DFT results

Calculations on C on O's site next to interstitial H in alpha-quartz SiO2 [P3221] (charge 0, spin 1/2, about C1 symmetry, nucleus: O with 2 Si at 1.61 to 1.62 Å, 2.8 Å from the atom with the most spin) with r²SCAN on HSE06 geometries yield a quadrupole coupling eQVzz/h of ¹⁷O of -4.81 MHz and a net spin on the atom (in its Voronoi cell) of 0.018 electrons.
With r²SCAN on HSE06 geometries, we obtain for oxygen-site carbon (C<sub>O</sub>) in monoclinic hafnium(IV) oxide (charge +1, spin 1/2, on the O site with 3 Hf at a mean 2.08 Å, about C1 symmetry, nucleus: O with 3 Hf at 2.04 to 2.10 Å, 2.76 Å from the atom with the most spin) (remark: the sign means little, as η is near 1) a quadrupole coupling eQVzz/h of ¹⁷O of -0.73 MHz.
Calculations on Hf on Al's site in α-Al2O3 [R-3c] (charge 0, spin 1/2, about C3 symmetry, nucleus: O with 3 Al at 1.84 to 2.00 Å and 1 Hf at 2.17 Å, 2.17 Å from the atom with the most spin, mean of 3 alike) with r²SCAN on HSE06 geometries yield a quadrupole coupling eQVzz/h of ¹⁷O of 2.40 MHz and a net spin on the atom (in its Voronoi cell) of 0.029 electrons.